1. Sr2CuTeO6 [I4/m]: HSE06 hybrid DFT calculated least direct gap 3.67 eV
2. Cs2CuAuI6 [#139]: r²SCAN+rVV10 volume 39.3 Å³/atom
3. La2Fe5Ge2 [#166]: r2SCAN meta-GGA density 7.53 g/cm³, energy above competing phases 342 meV/atom, cohesive energy 4.40 eV/atom, states at Fermi level 0.76 per eV per atom
4. LiCrVF6 [#163]: r²SCAN+U density 3.81 g/cm³
5. Sr4Fe3CrO8 [#139]: HSE06 hybrid DFT band gap by HSE06 0.93 eV
6. CuMn6AsTe5 [#38]: r2SCAN meta-GGA formation energy -0.41 eV/atom
7. ordered Sr0.5Ca0.5Mn2N2 [#164]: r²SCAN+rVV10 net magnetic moment 0.00 μB/atom
8. LuBi(BO3)2 [#148]: HSE06 hybrid DFT calculated band gap 5.25 eV
9. KZrVF7 [#52]: r²SCAN+U formation energy -3.59 eV/atom
10. BaLu2Ge2O8 [#148]: r2SCAN meta-GGA formation energy -2.85 eV/atom
11. Rb2SeCl6 [#225]: DD-RSH-CAM with spin-orbit coupling calculated excess of the least direct gap over the band gap by DD-RSH-CAM 0.29 eV
12. Mn2NiSn6 [#87]: r2SCAN meta-GGA largest atomic moment 3.61 μB, magnetisation 0.00 T, size of the spin polarisation at Fermi level 0.0 %, lead of parallel spins over the best other order -50 meV per magnetic atom
13. KSc2InTe4 [#12]: r²SCAN+rVV10 formation energy -1.24 eV/atom
14. potassium ferrite [#122]: r²SCAN+U fit to orders, Monte Carlo Néel temperature by the fit to orders 770 K; vs experiment: KFeO2 (Pbca): Néel temperature = 983 K
15. barium orthotitanate [#63]: r2SCAN meta-GGA density 4.84 g/cm³, cohesive energy 6.11 eV/atom; vs experiment: Ba2TiO4 (P21/c): density = 5.3 g/cm³ (pycnometric)
16. Rb3Pd2H3 [#139]: HSE06 hybrid DFT calculated least direct gap 1.77 eV